DFT results

## tungsten in No. 229, Y_W at the 71° mixed 1/2⟨111⟩ dislocation, 1/2⟨111⟩(110) slip system, dislocation line along ⟨111⟩, one defect every 8.2 Å along the dislocation
PBEsol results
remark: the same calculation in r2SCAN missed its lab check
binding energy to the dislocation (positive if they attract): 1.64 eV

## reactant complex of the gas-phase reaction Ru(cyclo[CHCHCHCHN])(EtCp) + SiF(OSiH3)3 → Ru(cyclo[CHCHCHCHN])F + Si(OSiH3)3(cyclo[C(CH2CH3)CHCHCHCH]), singlet; second reactant: a molecular model of a fluoride; surface modeled: silica
PW6B95-D3(BJ)//ωB97X-D3(BJ) results
remark: not checked against measurements
enthalpy at 298 K relative to the separated reactants: -41.7 kJ/mol